hybrid DFT (HSE06) gives ordered Cs₂CdBr₁.₅Cl₂.₅ (Pm) a calculated band gap E_g of 5.08 eV.
DFT (r2SCAN) gives the cobalt selenide CoSe (P3̄m1) a calculated band gap E_g of 0.49 eV.
hybrid DFT (HSE06) gives half-Heusler RuVSb a calculated band gap E_g of 1.16 eV.
DFT (PBE) predicts that the Rh-Pd-Pt compound RhPd₂Pt₆ (Immm) has a calculated band gap E_g of 0.00 eV.
hybrid DFT (HSE06) gives the lithium zinc nitride LiZn₄N₃ (Imm2) a calculated band gap E_g of 0.60 eV.
hybrid DFT (HSE06) gives Li₃SbSe₄ (P4̄3m) a calculated band gap E_g of 1.34 eV.
r²SCANh gives K₂C₂O₅ (C2) a calculated band gap E_g of 6.59 eV.
DFT (r2SCAN) gives Ag3ReO5 (R-3) a calculated band gap E_g of 0.00 eV.
DFT (r2SCAN) predicts that the cesium palladium arsenide CsPd₂As₂ (I4/mmm) has a calculated band gap E_g of 0.00 eV.
hybrid DFT (HSE06) gives HgHCl (P4/nmm) a calculated band gap E_g of 5.17 eV.
r²SCAN+rVV10 predicts that orthorhombic KH₂AsO₄ has a calculated band gap E_g of 4.77 eV.
hybrid DFT (HSE06) predicts that CsBaBiWO6 (F-43m) has a calculated band gap E_g of 3.31 eV.